Simulation summary

(001) facet of monoclinic-phase HfO2, fluorinated to 7.6 bridging F per nm², Hf atom (bonded to 3 N and 5 C, and to O and F of the surface) of intact adsorbed HfCp(NMe2)3, coverage 0.95 per nm²; r²SCAN on r²SCAN+rVV10 geometries (remark: one of several forms of this termination; the surface is metastable, as it has a lower form); initial-state Bader charge of Hf (no core hole): 2.39 e; Bader charge of Hf with the core hole (hole charge included): 2.33 e; Bader electrons gained by the adsorbate upon core-hole creation (overestimates the charge transfer): 0.23
clean InN(0001)-2×2 with In adatoms, neutral Y atom on In's site, 1.30 nm² cell; r²SCAN+rVV10 (remark: this method missed its lab check; its electronic state is in doubt); 5th-layer-to-adatom segregation energy (negative if favourable): 3.20 eV; segregation energy from the fifth atomic layer to a top-layer site that bears an adatom (negative if favourable): 0.08 eV; segregation energy from the fifth atomic layer to a threefold top-layer site (negative if favourable): -0.24 eV; segregation energy E_seg in the third atomic layer relative to the fifth (negative if favourable): -0.08 eV
reactant complex of the gas-phase addition Nb((CH3)3CN)(N(CH3)2)3 + SiH2Cl2 → Nb(SiH2ClNC(CH3)3)(N(CH3)2)3Cl, singlet; ωB97X-D3(BJ); relative entropy at 298 K and 1 bar (vs. separated reactants): -196.4 J/(mol K); N–Si distance for the extra bond between the two reactants: 1.95 Å; Mayer bond order (MBO) of the additional N–Si bond linking the reactants: 0.63; net charge of the first reactant fragment from Hirshfeld population analysis: 0.22 e
SiHI2 adsorbate on the Si termination of TaSi2(10-12) with an existing CH3 adlayer (7.9 CH3 nm⁻²), 1.53 nm² cell; rev-vdW-DF2 (remark: this method missed its lab check on clean surfaces; the surface itself rearranges; the layer has a lower arrangement that the search missed); formation energy w.r.t. HI(g) + SiH4(g) + H2(g): -2.08 eV
reaction Ru(C6H6)(chd)* → Ru(C6H6)* + chd* on Ru(10-15) precovered with 1.2 chd per nm², 1.69 nm² cell, chd: 1,3-cyclohexadiene; RPBE//rev-vdW-DF2 (remark: DFT didn't follow the whole path; it binds differently on the clean surface); ΔETS relative to the clean surface (gas-phase reference for both): 0.69 eV
rutile GeO2 [P4_2/mnm, tetragonal], point defect Rh_Ge, net spin 1 μB at charge 0 and 0 μB at charge -1; DD-r²SCAN; total mass-weighted distortion ΔQ (0/-1): 0.82 amu^½ Å; largest atomic displacement between the 0 and -1 charge states: 0.06 Å
MoCl4/SiH3CH3 thermal ALD of MoSi2 on Mo/Si-terminated tetragonal MoSi2(110), doses: 10 Pa for 2 s then 100 Pa for 10 s, with 5 s purges; a mean-field microkinetic model on r²SCAN+rVV10//rev-vdW-DF2 (worse than guessing on published processes) (remark: this model missed its lab check; saturation is unsure, as dense layers rebuild the surface; no growth of MoSi2, with solid C favoured; that may be false, as this functional puts deposition too far uphill); net growth per cycle (GPC) of Mo at 100 °C: 0.00 atoms/nm²; net growth per cycle (GPC) of Si at 100 °C: 0.00 atoms/nm²; net growth per cycle (GPC) of Mo at 200 °C: 0.00 atoms/nm²; net growth per cycle (GPC) of Si at 200 °C: 0.00 atoms/nm²
non-crystalline Ga-Zn oxide of metal composition Ga:Zn = 5:1, Ga atom (with a share of the trapped electrons; neighbours O at 1.90, 1.96 and 1.99 Å; nearest metal Zn at 2.60 Å; 1.54 Å from the defect) at an O vacancy (charge 0; the missing O was bonded to 1 Ga and 2 Zn; nearest metals Ga at 1.5 Å, Zn at 1.6 Å, Zn at 2.5 Å, Ga at 3.2 Å and Ga at 3.5 Å); DFT-r2SCAN (remark: not checked against measurements; a learned potential made the glass; with the core hole its sign may differ); Ga 1s BE shift (initial state only) vs. mean Ga BE of the defect-free film: -0.19 eV; Ga 1s BE shift (initial state only, same atom, defective minus pristine): 0.02 eV
amorphous mixed oxide of indium, gallium and zinc in the atomic proportions 1:4:1, O atom (bonded to 2 In and 2 Ga; 3.33 Å from the defect) at an O vacancy holding two H (charge +2; as one H on metal and a hydroxyl; the missing O was bonded to 1 In, 1 Ga and 2 Zn; nearest metals Zn at 1.9 Å, Zn at 2.0 Å, Ga at 2.2 Å, In at 2.4 Å and Ga at 3.5 Å); HSE06 on r²SCAN geometries (remark: such values missed their lab check; a learned potential made the glass; the structure isn't a minimum in HSE06); ¹⁷O quadrupole coupling C_Q (eQV_zz/h): -2.62 MHz
non-crystalline In-Zn oxide of metal composition In:Zn = 2:1, O atom (bonded to 3 In; 3.65 Å from the defect) at an O vacancy (charge 0; the missing O was bonded to 3 In; nearest metals In at 1.7 Å, In at 2.1 Å, In at 3.4 Å, In at 3.6 Å and In at 3.8 Å); DFT-r2SCAN (remark: not checked against measurements; a learned potential made the glass; it may ionize in a larger cell; with the core hole its sign may differ); O 1s BE shift (initial state only) vs. mean O BE of the defect-free film: -0.64 eV; O 1s BE shift (initial state only, same atom, defective minus pristine): -0.07 eV
Al3As4In [P-43m, cubic], point defect Cu_In, an ordered alloy; r²SCAN with HSE06 band edges (remark: less sure for a partly filled d or f shell; a charge may not be stable; this method missed its lab check); E(+/0) - E_VBM: 0.07 eV; E_CBM - E(+/0): 2.08 eV
baddeleyite (O2Zr), Ga_Zr–V_O pair, in its lowest form at each charge; DD-r²SCAN (remark: not checked against measurements); defect relaxation volume in charge state -1 at EF = E_VBM: -0.2 Å3; relaxation volume for q = -1, EF at the CBM: -0.5 Å3; rate of change of the formation energy with equibiaxial tensile strain in (001), charge -1, Fermi level at the top of the valence band: 77 meV/%; strain derivative of the defect formation energy under uniaxial tension along [100], charge state -1, Fermi level at the VBM: -28 meV/%
Si, Ga_Si–Cr_i pair, charge +1, spin 2, about Cs symmetry, nucleus: Si with 4 Si at 2.33 to 2.42 Å and 1 Cr at 2.52 Å, 2.52 Å from the atom with the most spin, mean of 2 alike; PBEsol on HSE06 geometries (remark: the isotropic part lacks core polarization); A_iso(²⁹Si): 5.23 MHz; A_dip(²⁹Si) (A∥ = A_iso + 2A_dip): 1.26 MHz
C [Fd-3m, cubic], O on C's site at the 30° Shockley partial, Burgers vector 1/6⟨112⟩, line along ⟨110⟩, glide plane (111), core structure: glide set, with its core atoms paired along the line, one defect per 10.1 Å of line; HSE06 on r²SCAN geometries (remark: the same calculation in r2SCAN missed its lab check in Si); Eb to the dislocation (q = 0, Eb > 0 attractive): 3.34 eV; Eb to the dislocation (q = +1, Eb > 0 attractive): 3.05 eV; Eb to the dislocation (q = -1, Eb > 0 attractive): 3.91 eV
aqueous cleavage of the Si-C bond of SiH-CH2 at a corner of the cage Si4(CH2)6, whose other corners bear H (a cluster model of SiC) by water, 3 further explicit waters, in pure water, associative path; PBE0-D3(BJ)/SMD//B3LYP-D4 (remark: this method missed its lab check; in ωB97M-V/SMD it lies below a neighboring minimum, so is no barrier from that side); G_rel of the 1st TS (Si–O formation with 2-fold H transfer, 25 °C, separated reactants as reference): 178.3 kJ mol⁻¹
Al_5/TaC(100) (clean surface), lowest form found, unreacted with the surface; r²SCAN+rVV10 (remark: this method missed its lab check; a larger cell may hold a lower, longer shape); −E_form per atom of the adsorbed cluster, relative to isolated adatoms (positive = stable): 0.29 eV; reaction energy for cluster(N) → cluster(N−1) + isolated adatom, all adsorbed: 0.16 eV; formation energy per atom relative to the bulk metal: 0.10 eV; binding energy per atom relative to free atoms (positive = bound): 3.64 eV; E_3 + E_2 − EN (adsorbed clusters, N the total number of atoms): 0.12 eV
wurtzite Al0.67Sc0.33N(0001) capacitor with short-circuited Pt(111) electrodes, 8 cation planes thick, ordered alloy with zigzag chains of the rarer cation, fcc Pt strained to fit the film, abrupt single-domain model, with Ti in place of the metal of the electrode's first plane at its top interface, polarized toward the top interface, planes counted from the interface that the polarization points away from; r²SCAN+rVV10 (remark: not checked against measurements; an electrode reconstructed); mean QTAIM charge of the cations in cation plane 7: 2.23 e; mean QTAIM charge of the cations in cation plane 8: 1.70 e
bare Al(111) slab, F atom (bonded to Mo; F-Mo 1.86 Å; one of 2 alike) of intact adsorbed MoF6, coverage 0.91 per nm²; RPBE ΔSCF on r²SCAN+rVV10 geometries (remark: its lab check passed, but had no case like this; at best metastable, as a reacted form is lower; a charge-transfer final state, so the main line may lie higher); EB(F 1s) (EF = 0, calibrated to one experimental line): 683.69 eV
Fe_3/β-Si3N4(0001) (bare surface), lowest flat-lying form; r²SCAN+rVV10 (remark: the surface is metastable, as it has a lower form); minimum Fe-Fe interatomic distance in the cluster: 2.39 Å; minimum distance to surface N atoms: 1.87 Å; cluster charge by Bader (QTAIM) partitioning: 1.64 e; Hirshfeld net spin population N↑ − N↓ of the cluster: 10.8 μB; adhesion energy relative to the free cluster frozen in its supported geometry (positive = bound): 10.08 eV
Si46N32C26H28 model of a-SiCN:H at 21 at% H, reaction Si-N + HCl → Si-Cl + H-N of one molecule with one Si-N bond, at one 1.79 Å bond picked for a low product, with the attacked Si bonded to 1 H and 3 N, and the leaving N to 3 Si at angles of 89° and 120° to the bond; rev-vdW-DF2 on r²SCAN+rVV10 geometries (remark: barely checked against measurements; the glass is a bond-switching model; this glass's gap and easiest reactions may be those of defects; probably about 0.2 eV too low, to judge by coupled cluster on molecules; the highest of 2 saddles); energy of the activated complex relative to the free gas and the bare glass: 0.64 eV; activation barrier ΔE‡ referenced to the molecule's most stable precursor state at the bond: 1.23 eV
CH3CH(C)NCHCNC(CH)CH2/Ni(111); rev-vdW-DF2; net QTAIM charge on the adsorbate: -1.43 e
H interstitial near the amorphous Y2O3/amorphous SiO2 interface, 5.0 Å into the amorphous Y2O3 from interface 1, bonded to 1 O at charge +2, bonded to 3 Y at charge -1; DFT-r2SCAN (remark: one site in one model; shallow levels aren't counted; includes a wider rearrangement of the stack; probably a metastable form; its depth differs with its charge); thermodynamically stable charge state with EF at the valence band maximum of amorphous Y2O3: 1 e; stable charge state with the Fermi level at the conduction band minimum of a-Y2O3: -1 e
amorphous In-Ga-Zn oxide (In:Ga:Zn = 3:1:1), In atom (bonded to 5 O; 2.71 Å from the defect) at interstitial H (charge +1; as a hydroxyl; nearest metals In at 2.3 Å, In at 2.6 Å, In at 2.7 Å, In at 2.9 Å and In at 3.3 Å); DFT-r2SCAN (remark: not checked against measurements; a learned potential made the glass; includes a lasting rearrangement of the glass; without the cell's charged background, about 0.2 eV higher per unit of positive charge; with the core hole its sign may differ); In 1s BE shift (initial state only) vs. mean In BE of the defect-free film: -0.11 eV; In 1s BE shift (initial state only, same atom, defective minus pristine): 0.33 eV
non-crystalline In-Zn oxide of metal composition In:Zn = 1:5, O atom (bonded to 4 Zn; 3.27 Å from the defect) at interstitial H (charge -1; as H on metal; nearest metals Zn at 1.7 Å, Zn at 1.8 Å, Zn at 2.2 Å, Zn at 2.7 Å and Zn at 2.7 Å); DFT-r2SCAN (remark: such values missed their lab check; a learned potential made the glass; usually not the lowest form at this charge); ¹⁷O quadrupole coupling C_Q (eQV_zz/h): 2.61 MHz; asymmetry ηQ of the quadrupole coupling tensor: 0.55
MoO2Br2* → MoO2Br* + Br* on Mo(321) precovered with 7.2 CH3/nm², 1.11 nm² cell; optB88-vdW//rev-vdW-DF2 (remark: the same calculation in rev-vdW-DF2 missed its lab check on clean surfaces' barriers; the layer rearranges into a higher form than its reference, and a lower one may exist; the search may have missed a lower arrangement of the layer; further bonds break past the saddle); intrinsic activation energy of the surface step, from the adsorbed reactant: 0.65 eV; transition-state level on the energy profile, with the gas-phase reactant as zero: -2.84 eV
InAlP2 (P-4m2) with Be on 3.12% of the Al sites (3.4×10²⁰ cm⁻³), ordered alloy, periodic array of neutral dopants, at the undoped r2SCAN lattice, no spin-orbit coupling; LAK on r²SCAN geometries (remark: the same calculation in HSE06 missed its lab check); hole optical effective mass: 0.638 m_e; bare plasma frequency ωp: 0.857 eV
gaseous BMe, name: methylboron; binary-encounter-Bethe (BEB) theory on G0W0 levels//ωB97X-D3(BJ) (remark: this method missed its lab check); peak electron-impact TICS: 5.44 Å²
non-crystalline In-Zn oxide of metal composition In:Zn = 1:1, O atom (neighbours Zn at 2.03 Å (which has 4 O), Zn at 2.03 Å (4 O), In at 2.12 Å (5 O), In at 2.21 Å (5 O)), defect-free, quenched sample 7; LAK ΔSCF on r²SCAN geometries (remark: not checked against measurements; a learned potential made the glass); O 1s XPS binding energy shift vs. the mean over O atoms in the defect-free film: 0.38 eV
gas-phase reaction Ru(cyclo[CHCHCHCHN])(EtCp) + Si(OH)3(Si(OH)3) → Ru(Si(OH)3)(EtCp) + Si(OH)3(cyclo[NCHCHCHCH]), second reactant: a molecular model of an oxygen vacancy, which is an Si-Si bond; surface modeled: silica; ωB97X-D3(BJ) (remark: the new group bends back onto the metal, which a surface may not allow); Ru-Si distance (new bond, first product): 2.30 Å; MBO of the newly formed Ru–Si bond in product 1: 0.97; Hirshfeld stockholder charge on the first product's ruthenium atom: 0.23 e
reaction Rh(EtCp)(cod)* → Rh(cyclo[CCH2CH2CHCHCH2CH2CH])(EtCp)* + H* on Rh(100), cod: 1,5-cyclooctadiene; harmonic transition-state theory on r²SCAN+rVV10//rev-vdW-DF2 (remark: the same calculation in rev-vdW-DF2 missed its lab check on barriers; an adsorbate's ring lies on the surface, and has nearly left its metal; the path may rise further; only an estimate, as no saddle converged; further bonds break past the saddle); common logarithm of the rate constant of the back reaction in s⁻¹ per site, at 300 °C and unit coverages: -11.8
h-BN, Be_B–Be_B pair, at the measured lattice, charge +1, spin 3/2, about C1 symmetry, nucleus: B with 3 N at 1.43 to 1.45 Å, 1.43 Å from the atom with the most spin; DFT-HSE06; e²qQ/h for ¹¹B: 3.86 MHz; asymmetry of the EFG tensor: 0.11; site spin magnetisation (Voronoi-cell integration): 0.002 electrons; s-orbital spin population in the atom's PAW sphere: -0.005 electrons; spin-up minus spin-down p occupation in the atom's PAW sphere: -0.014 electrons
the reaction Al(N(CH3)2)(acac)* → Al(acac)* + N(CH3)2* on Al-terminated Ni2Al3(10-11), acac: acetylacetonate; rev-vdW-DF2 (remark: this method missed its lab check); intrinsic activation energy of the surface step, from the adsorbed reactant: 0.68 eV